[r2SCAN] silicon substituted for tungsten at the (114)[1-10] symmetrical tilt grain boundary in C11b-structured WSi2, substituting for W on the boundary plane, one antisite atom per 0.82 nm² (remark: not checked against measurements; the antisite atom relaxes over 1 Å off that site): segregation energy relative to a substitutional site in bulk WSi2 (negative = favorable segregation) = -3.03 eV